DFT results

B3LYP-D4/C-PCM run on third first-order saddle point in the H₂O₂-driven aqueous oxidation of the Ge-Si bond of the SiGe cluster model GeHF₂-SiH₃, 3 further explicit waters, etchant at 1 mol/L, multistep oxidation; at this point: Ge-O forms, O-O breaks and 2 H transfers finished: Ge-Si distance (bond to the leaving group) = 3.018 Å, magnitude of the imaginary frequency = 359 cm-1, Ge-O distance (forming bond) = 2.520 Å, angle between the forming bond and the bond to the leaving group = 35 degrees
B3LYP-D4/C-PCM run on TS1 for aqueous HO₂⁻ oxidation of the Ge-Si bond in the SiGe cluster Ge(OH)F₂-SiH₃, 3 further explicit waters, etchant at 1 mol/L, multistep oxidation; at this point: Ge-O forms and 2 H transfers finished: Ge-Si distance (bond to the leaving group) = 2.388 Å, magnitude of the imaginary frequency = 294 cm-1, Ge-O distance (forming bond) = 2.785 Å, angle between the forming bond and the bond to the leaving group = 72 degrees
B3LYP-D4/C-PCM run on intermediate state in Ge-Si bond cleavage by OH⁻(aq) in SiGe represented by the cluster GeH₂(SiH₃)-SiH₃, no further explicit waters, etchant at 1 mol/L, direct path with no adduct; at this point: with the bond broken and a new group on the center finished: Ge-Si distance (bond to the leaving group) = 4.114 Å, Ge-O distance (new bond) = 1.825 Å, angle between the new bond and the bond to the leaving group = 53 degrees
B3LYP-D4/C-PCM run on intermediate in the aqueous oxidation of the Ge-Si bond of GeH2-Si on an edge of a ten-atom cage cut from silicon and capped with H, as on a (100) face, with Si elsewhere (a cluster model of SiGe) by H2O2, 3 further explicit waters, etchant at 1 mol/L, multistep oxidation; at this point: with the bond whole finished: Ge-Si distance (bond to the leaving group) = 2.581 Å